{"formula": "PbGeBr2Cl2", "sg": "Pm", "xc": "optB86b-vdW", "calculated VBM–CBM gap [eV]": 2.33}
{"formula": "CuLiGe₂Te₃", "sg": "R3m, No. 160", "xc": "GGA-PBE", "magnetic moment per atom [μ_B/atom]": 0.00}